SCAN+rVV10 gives trigonal VPt₄Si₅ (space group P3m1) (+1.6% biaxial strain in the (0001) plane) a mean density of states in a window of roughly ±0.2 eV centred on E_F of 0.317 states/eV per atom, an energy relative to the unstrained structure of 8.235 meV/atom and a mean in-plane stress σ_∥ (positive = tensile) of 5.505 GPa.
AM05 gives tetragonal Ta₂FeSi₂ (space group P4/mbm) (at 2 GPa) a theoretical energy band gap of 0.00 eV.
PBEsol gives Nb3Au (space group Pm-3n) (-1.5% biaxial strain in the (111) plane) a mean density of states in a window of roughly ±0.2 eV centred on E_F of 1.374 states/eV per atom, an energy relative to the unstrained structure of 4.978 meV/atom and a mean in-plane stress σ_∥ (positive = tensile) of -3.217 GPa.
PBE0 gives monoclinic Sn₄Ge₄SeSTe₆ (space group Pm) (-2% biaxial strain in the (001) plane) (remark: doubtful) a theoretical energy band gap of 0.83 eV.
HSE06 gives orthorhombic NbPd₂ (space group Immm) (+2% uniaxial strain along [100]) a mean density of states in a window of roughly ±0.2 eV centred on E_F of 0.475 states/eV per atom, an average Fermi velocity of 6.507 10⁵ m/s, an energy relative to the unstrained structure of 2.112 meV/atom and a uniaxial stress (+ tensile, − compressive) of 2.432 GPa.
PET-OMAD-S (machine-learned potential) gives monoclinic Lu₂C₂N₄O (space group C2/c) (-0.5% biaxial strain in the (001) plane) an average volume per atom of 11.1 Å^3/atom.
TM predicts that tetragonal Tl₂SeCl₄Br₂ (space group I4/mmm) (+1.5% biaxial strain in the (001) plane) has a theoretical energy band gap of 2.22 eV.
MACE-MPA-0 (machine-learned potential) gives tetragonal GaInPAs (space group I4̄m2) an average volume per atom of 25.2 Å^3/atom.